DFT results

Within DFT-PBEsol, Ru5Au in P4/mmm is found to have a wavenumber of the lowest-lying optical phonon at the Brillouin zone centre (negative if imaginary) of 81.33 cm⁻¹.

Within PET-OMat-S+D3(BJ) (machine-learned potential), tetragonal InAgSe<sub>2</sub> in P-42<sub>1</sub>m is found to have a wavenumber of the lowest-lying optical phonon at the Brillouin zone centre (negative if imaginary) of 24.91 cm⁻¹.

orthorhombic Ca<sub>2</sub>ZnO<sub>3</sub> in Immm was studied in MACE-MPA-0 (machine-learned potential), where its wavenumber of the lowest-lying optical phonon at the Brillouin zone centre (negative if imaginary) equals -120.8 cm⁻¹.

Within SevenNet-l3i5 (machine-learned potential), tetragonal NbCrIr<sub>6</sub> in P4/mmm is found to have a wavenumber of the lowest-lying optical phonon at the Brillouin zone centre (negative if imaginary) of 79.94 cm⁻¹.

cubic DyPtPb in F-43m was studied in MACE-MPA-0 (machine-learned potential) (remark: not the ground state), where its wavenumber of the lowest-lying optical phonon at the Brillouin zone centre (negative if imaginary) equals 84.98 cm⁻¹.

Within HSE06+D3, CFN in Pmmn (at 1.5 GPa) is found to have a wavenumber of the lowest-lying optical phonon at the Brillouin zone centre (negative if imaginary) of 44.44 cm⁻¹.

tetragonal YFe<sub>2</sub>CoC in P4/mmm was studied in SevenNet-l3i5 (machine-learned potential), where its wavenumber of the lowest-lying optical phonon at the Brillouin zone centre (negative if imaginary) equals -93.16 cm⁻¹.

Sc2Zr3N4 in P-3m1 was studied in SevenNet-0 (machine-learned potential), where its wavenumber of the lowest-lying optical phonon at the Brillouin zone centre (negative if imaginary) equals 67.29 cm⁻¹.